Simulation summary

r²SCAN+rVV10 gives CdZnAsI (R3m, no. 160) a 4d orbital population per Cd atom (occupied states) of 10, a band center ε_4d − E_VBM of occupied Cd states of -9.42 eV, a 3d orbital population per Zn atom (occupied states) of 10, a band center ε_3d − E_VBM of occupied Zn states of -6.97 eV, a 4s orbital population per As atom (occupied states) of 1.8 and a band center ε_4s − E_VBM of occupied As states of -10.74 eV.

r²SCAN+rVV10 gives Sb3NS3 (P63/m, no. 176) a 5s orbital population per Sb atom (occupied states) of 1.8, a band center ε_5s − E_VBM of occupied Sb states of -8.06 eV, a 5p orbital population per Sb atom (occupied states) of 1.9, a band center ε_5p − E_VBM of occupied Sb states of -3.70 eV, a 2p orbital population per N atom (occupied states) of 4.3 and a band center ε_2p − E_VBM of occupied N states of -3.77 eV.

r²SCAN+rVV10 predicts that Li3Ba2MgBi4 (P-4m2) has a 5p orbital population per Ba atom (occupied states) of 6.0, an occupied Ba 5p band center relative to the Fermi level of -14.13 eV, a 6s orbital population per Bi atom (occupied states) of 1.8, an occupied Bi 6s band center relative to the Fermi level of -10.67 eV, a 6p orbital population per Bi atom (occupied states) of 4.5 and an occupied Bi 6p band center relative to the Fermi level of -2.17 eV.

r2SCAN meta-GGA gives Y4NiGe8 (Pmm2, no. 25) a 4d orbital population per Y atom (occupied states) of 2.2, an occupied Y 4d band center relative to the Fermi level of -2.54 eV, a 3d orbital population per Ni atom (occupied states) of 8.9, an occupied Ni 3d band center relative to the Fermi level of -2.45 eV, a 4s orbital population per Ge atom (occupied states) of 1.4 and an occupied Ge 4s band center relative to the Fermi level of -8.44 eV.

r2SCAN meta-GGA predicts that Pd4Pt3Au (C2/m, no. 12) has a 4d orbital population per Pd atom (occupied states) of 9.3, an occupied Pd 4d band center relative to the Fermi level of -2.62 eV, a 5d orbital population per Pt atom (occupied states) of 9.0, an occupied Pt 5d band center relative to the Fermi level of -3.01 eV, a 5d orbital population per Au atom (occupied states) of 9.7 and an occupied Au 5d band center relative to the Fermi level of -4.24 eV.

r2SCAN meta-GGA gives SrMg11Al (C2/m, no. 12) a 3p orbital population per Al atom (occupied states) of 3.7 and an occupied Al 3p band center relative to the Fermi level of -2.44 eV.

r2SCAN meta-GGA gives ScZr2Cu (P4mm, no. 99) a 3d orbital population per Sc atom (occupied states) of 1.9, an occupied Sc 3d band center relative to the Fermi level of -1.38 eV, a 4d orbital population per Zr atom (occupied states) of 3.2, an occupied Zr 4d band center relative to the Fermi level of -1.41 eV, a 3d orbital population per Cu atom (occupied states) of 9.7 and an occupied Cu 3d band center relative to the Fermi level of -3.37 eV.

r2SCAN meta-GGA gives Sr6Ag3Fe5O10Se4 (C222, no. 21) a 4d orbital population per Ag atom (occupied states) of 9.8, an occupied Ag 4d band center relative to the Fermi level of -5.21 eV, a 3d orbital population per Fe atom (occupied states) of 6.0, an occupied Fe 3d band center relative to the Fermi level of -5.03 eV, a 2p orbital population per O atom (occupied states) of 5.2 and an occupied O 2p band center relative to the Fermi level of -4.70 eV.